Simulation summary

r²SCAN+rVV10 run on ordered Hg0.5Cd0.5Al2Te4 (#5) finished: crystallographic density D_x = 5.34 g/cc, energy above the convex hull of competing phases = 14 meV atom⁻¹, E_coh = 3.12 eV per atom
r2SCAN meta-GGA run on La5Sn4 (#62) finished: crystallographic density D_x = 6.40 g/cc, energy above the convex hull of competing phases = -1 meV atom⁻¹, E_coh = 4.56 eV per atom, density of states at the Fermi level = 0.32 per eV per atom
r2SCAN meta-GGA run on Ca2C3H3Br4 (#147) finished: crystallographic density D_x = 2.89 g/cc, energy above the convex hull of competing phases = 28 meV atom⁻¹, E_coh = 4.49 eV per atom
r2SCAN meta-GGA run on CaTaSiO4N (#15) finished: crystallographic density D_x = 5.49 g/cc, energy above the convex hull of competing phases = 123 meV atom⁻¹, E_coh = 6.60 eV per atom
r²SCAN+rVV10 run on TlAgZnSiS4 (#82) finished: crystallographic density D_x = 5.11 g/cc, energy above the convex hull of competing phases = 46 meV atom⁻¹, E_coh = 3.68 eV per atom
DFT (PBEsol) run on BaLa4Al3Si7 (P-6m2) finished: crystallographic density D_x = 4.78 g/cc, energy above the convex hull of competing phases = 32 meV atom⁻¹, density of states at the Fermi level = 0.51 per eV per atom
r2SCAN meta-GGA run on W5Os4C4 (#194), nonmagnetic calculation finished: crystallographic density D_x = 18.39 g/cc, E_coh = 7.96 eV per atom, density of states at the Fermi level = 0.32 per eV per atom
r2SCAN meta-GGA run on Sc3Ti5N5 (C2/m) finished: crystallographic density D_x = 4.56 g/cc, energy above the convex hull of competing phases = 54 meV atom⁻¹, E_coh = 6.21 eV per atom, density of states at the Fermi level = 0.40 per eV per atom
r²SCAN+rVV10 run on LiTlCu2Cd2In2S8 (Pmm2) finished: crystallographic density D_x = 4.83 g/cc, energy above the convex hull of competing phases = 41 meV atom⁻¹, E_coh = 3.49 eV per atom
r2SCAN meta-GGA run on TiFe (Pm-3m) finished: crystallographic density D_x = 6.79 g/cc, E_coh = 4.90 eV per atom, density of states at the Fermi level = 0.187 per eV per atom [lab value: density = 6.5 g/cm³ (298 K, as-cast)]
r2SCAN meta-GGA run on VWHg (Pbcm) finished: crystallographic density D_x = 14.04 g/cc, energy above the convex hull of competing phases = 304 meV atom⁻¹, E_coh = 4.12 eV per atom, density of states at the Fermi level = 0.49 per eV per atom
r2SCAN meta-GGA run on Sn4B2O11 (#30) finished: crystallographic density D_x = 5.71 g/cc, E_coh = 5.32 eV per atom
r2SCAN meta-GGA run on ordered Cs0.5Na0.5Sn0.25Si2.75As2.5P0.5 (#6) finished: crystallographic density D_x = 3.30 g/cc, energy above the convex hull of competing phases = 22 meV atom⁻¹, E_coh = 3.64 eV per atom
r2SCAN meta-GGA run on Au2SiO3 (#15) finished: crystallographic density D_x = 8.19 g/cc, energy above the convex hull of competing phases = 141 meV atom⁻¹, E_coh = 4.71 eV per atom
r2SCAN meta-GGA run on MgBeTe2 (#122) finished: crystallographic density D_x = 4.32 g/cc, energy above the convex hull of competing phases = 39 meV atom⁻¹, E_coh = 3.24 eV per atom
r²SCAN+rVV10 run on BaLuGaO2Se2 (#62) finished: crystallographic density D_x = 6.11 g/cc, energy above the convex hull of competing phases = 232 meV atom⁻¹, E_coh = 5.28 eV per atom
r²SCAN+U run on Ba2Cu(AsO4)2 (C2/m) finished: crystallographic density D_x = 4.56 g/cc, energy above the convex hull of competing phases = 3 meV atom⁻¹
r2SCAN meta-GGA run on Ni2GaSi (#4) finished: crystallographic density D_x = 7.69 g/cc, energy above the convex hull of competing phases = 47 meV atom⁻¹, E_coh = 4.63 eV per atom, density of states at the Fermi level = 0.37 per eV per atom
r2SCAN meta-GGA run on CoNi2 (#63) finished: crystallographic density D_x = 9.23 g/cc, energy above the convex hull of competing phases = 18 meV atom⁻¹, E_coh = 4.68 eV per atom, density of states at the Fermi level = 0.91 per eV per atom
r²SCAN+rVV10 run on Ag4Nb5MoO15F5 (#1) finished: crystallographic density D_x = 5.99 g/cc, energy above the convex hull of competing phases = 41 meV atom⁻¹, E_coh = 5.68 eV per atom
r2SCAN meta-GGA run on Nd3Er4Pt3 (#186) finished: crystallographic density D_x = 10.29 g/cc, energy above the convex hull of competing phases = 32 meV atom⁻¹, density of states at the Fermi level = 1.01 per eV per atom
r²SCAN+U+rVV10 run on Cu2(HCO3)(NO3)3 (#2) finished: crystallographic density D_x = 3.01 g/cc
r²SCAN+rVV10 run on K3LiCaCl6 (#167) finished: crystallographic density D_x = 2.16 g/cc, energy above the convex hull of competing phases = 34 meV atom⁻¹, E_coh = 3.70 eV per atom
r2SCAN meta-GGA run on orthorhombic SiP2 (#62) finished: crystallographic density D_x = 2.32 g/cc, E_coh = 3.97 eV per atom
r2SCAN meta-GGA run on W2Al (#129) finished: crystallographic density D_x = 14.07 g/cc, energy above the convex hull of competing phases = 38 meV atom⁻¹, density of states at the Fermi level = 0.51 per eV per atom
r²SCAN+rVV10 run on Ba2BiTaO6 (#148) finished: crystallographic density D_x = 8.07 g/cc, energy above the convex hull of competing phases = 4 meV atom⁻¹, E_coh = 6.05 eV per atom
r2SCAN meta-GGA run on NaNb8C6As4 (#6) finished: crystallographic density D_x = 6.52 g/cc, E_coh = 6.35 eV per atom, density of states at the Fermi level = 0.422 per eV per atom
r²SCAN+U run on Sr2FeScO5 (#46) finished: crystallographic density D_x = 4.58 g/cc, energy above the convex hull of competing phases = -1 meV atom⁻¹
r2SCAN meta-GGA run on YNiGa3Ge (I4mm) finished: crystallographic density D_x = 6.86 g/cc, energy above the convex hull of competing phases = 24 meV atom⁻¹, E_coh = 4.06 eV per atom, density of states at the Fermi level = 0.36 per eV per atom
r²SCAN+rVV10 run on Sr7Sn10As12 (#12) finished: crystallographic density D_x = 5.52 g/cc, energy above the convex hull of competing phases = 6 meV atom⁻¹, E_coh = 3.68 eV per atom, density of states at the Fermi level = 0.05 per eV per atom
r2SCAN meta-GGA run on AlB2-type CrB2 (#191) finished: crystallographic density D_x = 5.21 g/cc, energy above the convex hull of competing phases = -12 meV atom⁻¹, E_coh = 5.64 eV per atom, density of states at the Fermi level = 0.37 per eV per atom [lab value: density = 5.2 g/cm³ (ceramic, bulk density)]
r2SCAN meta-GGA run on Ba3In8Al6Si6O35F2 (#5) finished: crystallographic density D_x = 4.51 g/cc, energy above the convex hull of competing phases = 32 meV atom⁻¹, E_coh = 5.73 eV per atom